{"compound": "Co₃N", "space_group": "P6₃22", "method": "r2SCAN", "rms vibrational amplitude of cobalt in the c direction at 298 K [angstrom]": 0.069, "298 K rms displacement ⟨u_⊥c²⟩^(1/2) of cobalt atoms [angstrom]": 0.069, "rms vibrational amplitude of nitrogen in the c direction at 298 K [angstrom]": 0.067, "298 K rms displacement ⟨u_⊥c²⟩^(1/2) of nitrogen atoms [angstrom]": 0.069}
{"compound": "La3BO3N2", "space_group": "Pnma", "method": "r2SCAN", "effective mass of the hole polaron [mₑ]": 3.7}
{"compound": "V6O5F19", "space_group": "P1", "method": "r²SCAN+U+rVV10", "energy above the convex hull [meV/atom]": 21}
{"compound": "gillespite-type SrCrSi₄O₁₀", "system": "at 300 K", "method": "r²SCAN+U", "lattice heat conductivity [W/m-K]": 1.8, "k_L (no isotope scattering) [W/m-K]": 1.8, "lattice thermal conductivity at a grain size of 100 nm [W/m-K]": 1.7, "phononic thermal diffusivity [mm²/s]": 0.91, "anharmonic phonon line width in % of frequency (heat-capacity-weighted average)": 3.4}
{"compound": "Ba2Ca2BiAsO", "space_group": "I4mm", "method": "r²SCAN+SOC", "remark": "The undoped crystal's own electrons and holes change the coefficient by 10 μV/K or more up to 10¹⁹ per cm³ at 600 K and up to 10¹⁹ at 900 K, and the second set's often at heavier doping and lower temperature too. Those values hang on the gap, and on giving electrons and holes the same relaxation time. r2SCAN usually makes a gap too narrow. HSE06 gives these bands a gap of 0.39 eV", "intrinsic Seebeck coefficient along the a axis at 300 K [μV/K]": -6, "intrinsic Seebeck coefficient along the a axis at 600 K [μV/K]": -1}
{"compound": "cubic Mg₂Ge(111) covered by monoclinic CaGa₄O₇(201̄)", "method": "r²SCAN+rVV10", "work of separation W_sep [J/m²]": 1.66, "interfacial dipole [eV]": 0.33}
{"compound": "Sr₃EuIrO₆", "space_group": "R3̄c", "method": "r2SCAN", "magnitude of the Ir quadrupole coupling constant [MHz]": 315, "position of the highest-frequency peak in the iridium NQR spectrum [MHz]": 157}
{"compound": "Sc2Co2Si", "space_group": "C2/c", "method": "r²SCAN+SOC", "orbital magnetic moment of scandium with spins along [1 0 −0.81] [μB]": -0.003, "orbital magnetic moment of cobalt with spins along [1 0 −0.81] [μB]": 0.036}
{"compound": "NaAuP2", "space_group": "C2/c", "method": "r2SCAN", "EFG tensor eigenvalue V_zz for Au [×10²¹ V/m²]": -71.0, "Au quadrupolar asymmetry parameter η_Q": 0.11}
{"compound": "Nb₄Fe₂N", "space_group": "Fd3̄m", "system": "neutral niobium-site vacancy (VNb), site 16c at 0 0 0, Nb-rich", "method": "r2SCAN", "remark": "ends as Fe on Nb's site, 4.2 Å from a vacancy of Fe", "net moment change [μB]": -1.8}
{"compound": "VAs", "space_group": "Cmcm", "method": "r2SCAN", "remark": "The state that began with all its spins parallel has lost its moments, and lies 173 meV per spin above this order in r2SCAN, which is far more than parallel spins do in the model. So its spins don't follow the model, and none of these values can be relied on", "T_CW [K]": 59, "fastest spin-wave speed [km s⁻¹]": 51}
{"compound": "SiC", "space_group": "P6₃mc", "method": "r2SCAN", "remark": "signs depend on the cell's orientation", "electronic EO coefficient r51^el [pm/V]": 0.53, "electronic EO coefficient r13^el [pm/V]": 0.55, "electronic EO coefficient r33^el [pm/V]": -0.91}
{"compound": "Ba₂Mg₆RhZn", "space_group": "R3̄m", "method": "r2SCAN", "density of electronic states at ε_F [per eV per atom]": 0.56}
{"compound": "LaRhAs", "space_group": "I41md", "method": "r2SCAN", "rms vibrational amplitude of lanthanum in the c direction at 298 K [angstrom]": 0.099, "298 K rms displacement ⟨u_⊥c²⟩^(1/2) of lanthanum atoms [angstrom]": 0.093, "rms vibrational amplitude of rhodium in the c direction at 298 K [angstrom]": 0.094, "298 K rms displacement ⟨u_⊥c²⟩^(1/2) of rhodium atoms [angstrom]": 0.100, "rms vibrational amplitude of arsenic in the c direction at 298 K [angstrom]": 0.085, "298 K rms displacement ⟨u_⊥c²⟩^(1/2) of arsenic atoms [angstrom]": 0.094}
{"compound": "Y₃Pd₇Au₂", "space_group": "R3̄m", "method": "r2SCAN", "EFG tensor eigenvalue V_zz for Au [×10²¹ V/m²]": -23.8, "Au quadrupolar asymmetry parameter η_Q": 0.00, "magnitude of the Au quadrupole coupling constant [MHz]": 314, "position of the highest-frequency peak in the gold NQR spectrum [MHz]": 157}
{"compound": "PtAuSbO6", "space_group": "C2/c", "method": "r²SCAN shifted to the HSE06 gap", "calculated absorption onset relative to the band gap [eV]": 0.09, "threshold energy for direct absorption of 10 per micrometer [eV]": 2.08, "direct contribution to the absorption coefficient at 589 nm [per μm]": 12, "maximum theoretical PV efficiency for a 0.5-micrometer-thick absorber (direct absorption only) [%]": 30.2}
{"compound": "MgCd₃O₄", "space_group": "Pmmm", "system": "magnesium-on-cadmium antisite defect (MgCd), site 2t at 0.5 0.5 0.24, in the growth that favours it most", "method": "r²SCAN with HSE06 band edges", "midgap formation energy [eV]": 0.12}
{"compound": "BaLa₂O₄", "space_group": "Fd3̄m", "system": "substitutional vanadium impurity at the lanthanum site, in the growth that favours it most", "method": "r²SCAN with HSE06 band edges", "remark": "further charges may be stable", "E_f(q = +2, E_F = E_VBM) [eV]": -4.03, "E_f(q = +1, E_F = E_VBM) [eV]": -1.23, "E_f(q = 0, E_F = E_VBM) [eV]": 2.33, "E_f(q = -1, E_F = E_VBM) [eV]": 6.44, "E_f(q = -2, E_F = E_VBM) [eV]": 10.90, "E_f(q = -3, E_F = E_VBM) [eV]": 15.66}
{"compound": "Sc₂TeS₂", "space_group": "Immm", "system": "sulfur-site vacancy (VS)", "method": "HSE06", "remark": "further charges may be stable", "(2+/+) defect level above the top of the valence band [eV]": 1.01, "(2+/+) defect level below the bottom of the conduction band [eV]": 0.52, "(+/0) defect level above the top of the valence band [eV]": 1.34, "(+/0) defect level below the bottom of the conduction band [eV]": 0.18}
{"compound": "Al(001) bonded to rutile-type TiO₂(110)", "method": "r²SCAN+rVV10", "remark": "this method failed its lab check", "work of separation W_sep [J/m²]": 1.34, "work of adhesion (capped at twice the metal surface energy) [J/m²]": 1.34, "angle of contact [degrees]": 83}
{"compound": "Au₂RhIn", "space_group": "P4/mmm", "system": "197Au Mössbauer spectrum", "method": "r2SCAN", "nuclear quadrupole splitting of Au [mm/s]": 1.78, "EFG tensor eigenvalue V_zz for Au [×10²¹ V/m²]": 14.8, "Au quadrupolar asymmetry parameter η_Q": 0.92}
{"compound": "CaIr₂Zn₅", "space_group": "Immm", "method": "r2SCAN", "EFG tensor eigenvalue V_zz for Ir [×10²¹ V/m²]": 5.87, "Ir quadrupolar asymmetry parameter η_Q": 0.39}
{"compound": "Mn2CuAu6", "space_group": "P42/mnm", "method": "r²SCAN+SOC", "m_L(Mn) with spins along the c direction [μB]": 0.000, "orbital contribution to the Mn magnetic moment with spins oriented along the a axis [μB]": 0.004}
{"compound": "Ag₆CrSiO₈", "space_group": "I4₁/amd", "system": "at 300 K", "method": "r2SCAN", "percentage contribution of four-phonon processes to the scattering of heat-carrying phonons": 16}
{"compound": "Y₈IrIn₂", "space_group": "C2/m", "method": "r2SCAN", "EFG tensor eigenvalue V_zz for Ir [×10²¹ V/m²]": -12.2, "Ir quadrupolar asymmetry parameter η_Q": 0.36, "magnitude of the Ir quadrupole coupling constant [MHz]": 241, "position of the highest-frequency peak in the iridium NQR spectrum [MHz]": 123}
{"compound": "MnBPO", "space_group": "Pmc2₁", "method": "r²SCAN+SOC", "orbital contribution to the Mn magnetic moment with spins oriented along the a axis [μB]": 0.009, "m_L(Mn) with spins along the c direction [μB]": 0.004}
{"compound": "Al₂Ge₂O₇", "space_group": "C2/c", "system": "substitutional antimony impurity at the germanium site (SbGe), in the growth that favours it most", "method": "r²SCAN with HSE06 band edges", "E_f(q = +1, E_F = E_VBM) [eV]": -1.46, "E_f(q = 0, E_F = E_VBM) [eV]": 2.28, "E_f(q = -1, E_F = E_VBM) [eV]": 6.11}
{"compound": "Bi₂Se₃/WSe₂ bilayer", "method": "r²SCAN+rVV10", "remark": "unreliable, as it has next to no gap", "interfacial dipole [eV]": 0.079}
{"compound": "Ti₃Ir₃Ge₂Si", "space_group": "P6̄2m", "method": "r2SCAN", "EFG tensor eigenvalue V_zz for Ir [×10²¹ V/m²]": -5.03, "Ir quadrupolar asymmetry parameter η_Q": 0.90}
{"compound": "LiTa3O8", "space_group": "C2/c", "system": "Ti on Ta's site, site 8f at 0.24 0.09 0.75, in the growth that favours it most", "method": "r²SCAN with HSE06 band edges", "E_f(q = +3, E_F = E_VBM) [eV]": -1.04, "E_f(q = +2, E_F = E_VBM) [eV]": -0.29, "E_f(q = +1, E_F = E_VBM) [eV]": 0.57}
{"compound": "In₄Sn₃O₁₂", "space_group": "P1", "system": "neutral tin-site vacancy (VSn), site 1a at 0.79 0.37 0.72, Sn-rich", "method": "r2SCAN", "formation energy of the unrelaxed defect [eV]": 12.55, "net moment change [μB]": 2}
{"compound": "tetragonal scheelite BiVO₄", "space_group": "I4₁/a", "system": "bismuth-on-vanadium antisite defect (Bi_V)", "method": "r²SCAN with HSE06 band edges", "remark": "further charges may be stable", "classical barrier for nonradiative hole capture in charge state -1 [eV]": 0.34}